First-principles data

Formula, Case, Method, Remark, Mean bond length of NH2 bound to 2 cations (at the surface) [Å], Mean Bader charge of NH2 bound to 2 cations (at the surface) [e], Mean Bader charge of NH3 bound to no cations (at the surface) [e], Mean bond length of NH3 bound to 1 cation (at the surface) [Å], Mean Bader charge of NH3 bound to 1 cation (at the surface) [e], Mean bond length of O bound to 3 cations (at the surface) [Å]
"freestanding HfO2 membrane with (112) faces and 8 cation layers, derived from the tetragonal P42/nmc polymorph", "planes indexed using lattice constants 3.6, 3.6, 5.2 Å, after adsorption of 3 NH3 on each face of the 36 Å² cell", r2SCAN+rVV10, "not checked against measurements; the film left that phase as it relaxed, and what it became depends on the search", 2.28, -0.62, 0.01, 2.32, 0.06, 2.10